Computed values

tetragonal Ba2Al4Si3Ge (P-4m2) by HSE06 hybrid DFT => formation energy per atom -0.3 eV per atom
Li3AgCl4 (I-42m) by MACE-MPA-0 (machine-learned potential) => formation energy per atom -1.6 eV per atom
Ti3ZrC4 (P-6m2) by r2SCAN meta-GGA => formation energy per atom -0.9 eV per atom
tetragonal W2IrRu (P4/mmm) by DFT-LDA => formation energy per atom -0.1 eV per atom
cubic RbLiSO4 (F-43m) by WC (remark: doubtful: it includes the strain energy of another functional's geometry) => formation energy per atom -1.9 eV per atom
cubic Gd3ScN (Pm-3m) by GGA-PBEsol => formation energy per atom -0.6 eV per atom
orthorhombic WMoRu4Cu2 (Amm2) by LAK (remark: doubtful: it includes the strain energy of another functional's geometry) => formation energy per atom 0.1 eV per atom
half-Heusler MgCuSb (F-43m) by PET-OMat-S (machine-learned potential) => formation energy per atom -0.3 eV per atom
rhombohedral InGaPSb (R3m) by DFT-LDA (remark: doubtful: it includes the strain energy of another functional's geometry) => formation energy per atom -0.1 eV per atom
B2Al4N5P (P3m1) by HSE06 hybrid DFT => formation energy per atom -0.8 eV per atom
rhombohedral Ti2PtNiGe2 (R3m) by r2SCAN meta-GGA => formation energy per atom -0.8 eV per atom
Zr4PdHg (P4/mmm) by DFT-LDA => formation energy per atom -0.5 eV per atom
tetragonal ScBiSe (I4/mmm) by GGA-PBEsol => formation energy per atom -0.9 eV per atom
trigonal CsCu3S2 (P-3m1) by r2SCAN meta-GGA (remark: doubtful: two programs disagree under PBEsol) => formation energy per atom -0.6 eV per atom
K2ZnSiTe4 (I-42m) by GGA-PBEsol => formation energy per atom -0.6 eV per atom
triclinic AlGaNP (P1) by BEEF-vdW => formation energy per atom -0.4 eV per atom